Crystal, Symmetry, System, Theory, Density of states within about 0.4 eV of the Fermi level [states/eV per atom]
K₂AuBr₄, "P4/mmm, tetragonal", -, PBEsol, 0.294
ordered TiSi₀.₅Ge₁.₅, "C222, orthorhombic", "point defect Ga_Si, site fraction 1/6", PBEsol, 0.408
ordered PtSe₁.₂Te₀.₈, "P3̄m1, trigonal", "point defect Ga_Pt (next to 3 Se and 3 Te), site fraction 1/20", rVV10, 0.358
HfTiMoNi, "F4̄3m, cubic", "neutral point defect V_Hf, 32-atom supercell", r2SCAN, 0.746
δ-Pd₂Al₃, -, "point defect Ge_Pd, doped with 5.56% germanium", MS1, 0.217
rock-salt niobium monocarbide, "Fm3̄m, cubic", "point defect Pt_Nb, site fraction 1/27", LDA, 0.393
ScCuIn, P63/mmc, "Hf substituting for Sc, 1 in 12", r2SCAN+SOC, 0.627
beta-niobium subcarbide, -, "point defect As_Nb, site fraction 1/18", rev-vdW-DF2, 0.469